Simulation summary

the gas-phase dissociative ionization e⁻ + SeO2Br → SeOBr + O⁺ + 2 e⁻
functional: PBE0-D3(BJ)//ωB97X-D3(BJ)
remark: not checked against measurements
thermochemical threshold Eth(0 K): 16.26 eV

single Ir adatom on Si0.5Ge0.5(100)-(2×1), with one H on each dimer atom, incl. any reaction with the surface
functional: HSE06+D3(BJ)//r2SCAN+rVV10
remark: the same calculation in r2SCAN+rVV10 missed its lab check; it reacts with the surface, and a lower structure may well be missing
single-atom adsorption strength relative to the gas-phase atom (higher = more strongly bound): 5.24 eV

bare monoclinic-phase HfO2 (-111) substrate, N atom (bonded to N) of intact adsorbed N2O, surface concentration Γ = 0.76 nm⁻²
functional: HSE06 ΔSCF on r2SCAN+rVV10 geometries
remark: its lab check passed, but had no case like this; less sure, as electrons probably drifted into a level that the hole pulls down
N 1s binding energy (referenced to the vacuum level of the adsorbate-free surface, calibrated to one measured line): 407.91 eV

adlayer of dmbd on Ru(0001), 1.02 nm² cell, dmbd: 2,3-dimethylbutadiene
functional: r2SCAN+rVV10//rev-vdW-DF2
remark: not checked against measurements
average adsorption energy per adsorbate at a coverage of 1.0 nm⁻² (negative if bound): -2.95 eV
average adsorption energy per adsorbate at a coverage of 2.0 nm⁻² (negative if bound): -2.68 eV
average adsorption energy per adsorbate at a coverage of 2.9 nm⁻² (negative if bound): -2.30 eV

Pt (Fm-3m), Mg on Pt's site
functional: DFT-PBEsol
remark: this method missed its lab check
isotropic elastic dipole (positive for lattice expansion): -0.6 eV

[Si(C3H4O3)(OH)3]- (solvent: water), trigonal bipyramidal, singlet, ligand bound by 1 alcohol O and 1 carboxyl O; ligand, in any protonation state: L-lactate
functional: ωB97M-V/SMD//B3LYP-D4 with 12 explicit outer waters
combined IAO charge of all outer-sphere H2O molecules: -0.27 e

Ge(100)-(2×1), with one OH and one H on each dimer, and every OH on the same side of the row, reaction O-H* + SiH3(NiPr2) → O-SiH3* + HNiPr2 (first ligand exchange), 1.28 nm² cell
functional: HSE06-D3(BJ)//r2SCAN+rVV10
remark: r2SCAN+rVV10 missed its lab check on barriers; a higher saddle may lie on the way; includes a rearrangement after desorption
maximum uphill energy along the full pathway through desorption, from any state to any later one: 0.53 eV

freestanding ZrO2 membrane with (001) faces and 6 cation layers, derived from the polar oIII polymorph (Pca2_1), polar axis [001], 2 × (O → NH) per side per 27 Å², surfaces named by the polarization before relaxation
functional: HSE06 on r2SCAN+rVV10 geometries
remark: not checked against measurements; the film left that phase as it relaxed, and what it became depends on the search; sensitive to the arrangement of H
vacuum level (VL) offset of the +P face with respect to the −P face: 0.00 eV

surface reaction NH3(ads) + O(ads) → NH2(ads) + OH(ads) on N-terminated ε-TaN(10-11)
functional: RPBE//rev-vdW-DF2
remark: not checked against measurements
reaction energy E_rxn, non-interacting separate adsorbates: 0.04 eV

In-Zn-O in the amorphous phase (In:Zn at. ratio 1:3), O atom (bonded to 2 In and 2 Zn at 2.07 to 2.29 Å), no defects, quench #3
functional: LAK on r2SCAN geometries
remark: such values missed their lab check; a learned potential made the glass
¹⁷O quadrupolar coupling constant C_Q: -2.18 MHz

amorphous-phase InGaZnO4, Ga atom (bonded to 4 O; to 5 O without the defect; 2.36 Å from the defect) at an O vacancy (charge 0; the missing O was bonded to 2 In, 1 Ga and 1 Zn; nearest metals In at 2.0 Å, In at 2.1 Å, Ga at 2.4 Å, Zn at 2.4 Å and In at 3.2 Å)
functional: LAK on r2SCAN geometries
remark: such values missed their lab check; a learned potential made the glass
C_Q(⁷¹Ga): -13.5 MHz

pristine W(110), reaction [C7H7N]H* + Hf(NMe2)4 → [C7H7N]Hf(NMe2)3* + HNMe2 (Hf(NMe2)4 = tetrakis(dimethylamido)hafnium) at a full inhibitor layer of p-toluidine (bound by toluidine → C7H8N* + ½ H2; 2.0 per nm²), 1.48 nm² supercell, gas pressure 10 Pa
functional: transition-state theory on rev-vdW-DF2//r2SCAN+rVV10
remark: not checked against measurements; with estimated vibrations
log10 of the net rate per site in s⁻¹ at 150 °C, for this reaction in the absence of competing ones: -3.7
log10 of the net rate per site in s⁻¹ at 250 °C, for this reaction in the absence of competing ones: -4.3
log10 of the net rate per site in s⁻¹ at 350 °C, for this reaction in the absence of competing ones: -4.7

missing zinc atom with 2 added H near the interface of amorphous HfO2 on amorphous InGaZn4O7, at a depth of 2.2 Å in amorphous InGaZn4O7 from interface 1
functional: HISS
remark: one site in one model; includes a wider rearrangement of the stack; not checked against measurements
E_bind(2 H) referenced to free atoms, positive for binding, at EF = EC of a-InGaZn4O7: 5.74 eV

diamond cubic Si (Fd-3m), Ga–N complex (Ga_Si–N_Si), charge 0, atom: N with 3 Si at 1.87 to 1.88 Å, part of the defect
functional: r2SCAN ΔSCF
remark: such values missed their lab check; one k-point can split like atoms by about 0.3 eV
N 1s binding energy minus that of nitrogen substituting for silicon in charge state -1: 0.92 eV
N 1s BE shift due to initial-state effects, relative to the N-on-Si defect at q = -1: 0.98 eV
final-state screening term in ΔEB(N 1s) relative to N_Si(q = -1): -0.06 eV

amorphous-phase Ga2O3, Ga atom (bonded to 5 O and 1 H; to 5 O without the defect; 2.06 Å from the defect) at interstitial H (charge -1; as H on metal; nearest metals Ga at 1.6 Å, Ga at 2.1 Å, Ga at 2.8 Å, Ga at 2.8 Å and Ga at 3.5 Å)
functional: LAK on r2SCAN geometries
remark: such values missed their lab check; a learned potential made the glass; usually not the lowest form at this charge
C_Q(⁷¹Ga): 10.0 MHz

an isolated pair of neutral N and Ne atoms, lowest electronic state found, relative to the separate atoms
functional: scalar-relativistic ωB97M-V
remark: not checked against measurements
two-body interaction energy at 0.7 Å separation: 61.31 eV
two-body interaction energy at 0.8 Å separation: 36.03 eV
two-body interaction energy at 0.9 Å separation: 22.25 eV
two-body interaction energy at 1 Å separation: 14.55 eV
two-body interaction energy at 1.1 Å separation: 10.09 eV
two-body interaction energy at 1.2 Å separation: 7.400 eV